Crystal, System, Theory, Remark, Result
single C atom inserted into amorphous TaN, "one periodic cell, energetically preferred site, d(Ta) = 2.10, 2.10, 2.11, 2.28, 2.34, 2.39 Å, ZPE-uncorrected", RPBE on rescaled r²SCAN geometries, "not checked against measurements; the glass itself settled at a site, which makes this unsure; a most stable site has a host atom moved to another place, and a lower one may have been missed; a learned potential made the glass", "solution energy per solute atom at the energetically preferred site, with respect to diamond -1.09 eV"
short-circuited Rh(111)/Hf₀.₅Zr₀.₅O₂(111)/Rh(111) capacitor with the film in the ferroelectric Pca2_1 phase, "6 cation planes thick, ordered alloy, fcc Rh strained to fit the film, abrupt single-domain model, polarization counted from cubic fluorite, with 1/2 H added for each outermost cation at its top interface, polarized toward the top interface", PBEsol with a finer k-mesh on r²SCAN+rVV10 geometries, the same calculation in HSE06 missed its lab check, electron SBH at the interface on the tail side of the polarization vector 1.80 eV; electron barrier height for polarization directed toward the interface 1.87 eV; depth of the valence-band maximum below the electrode Fermi level (P away from the interface) 2.22 eV; hole SBH at the interface on the head side of the polarization vector 2.15 eV
amorphous oxide with a metal composition of In:Ga:Zn = 2:1:2, "O atom (neighbours Ga at 1.85 Å (which has 4 O), Zn at 2.04 Å (4 O), In at 2.07 Å (5 O); 1.38 Å from the defect) at an O vacancy (charge +2; the missing O was bonded to 2 In and 1 Ga; nearest metals Ga at 2.0 Å, In at 2.4 Å, In at 2.4 Å, Zn at 3.1 Å and Ga at 3.3 Å), 1 eV smearing, energy calibration from the experimental ZnO peak position", r²SCAN with a full core hole, such values missed their lab check; a learned potential made the glass, "O K-edge absorption onset at a cross section of 0.25 Mb 531.65 eV; O K-edge absorption centroid position in the 528–548 eV window 538.55 eV; O K-edge XAS peak position (1st of 3 peaks) 534.2 eV; energy of the 2nd of 3 peaks in the O K-edge XANES 537.2 eV; E_peak (O K-edge absorption, peak 3 of 3) 542.4 eV"
reaction 2 Ni(PF3)4(g) + 3/2 [AlCl3]2(g) + 9/2 H2(g) → Ni2Al3(s) + 8 PF3(g) + 9 HCl(g), -, ωB97M(2) with measured sublimation enthalpies and rev-vdW-DF2's formation energy of the solid, the same calculation in ωB97M-V missed its lab check, ΔrH(298 K) 15.68 eV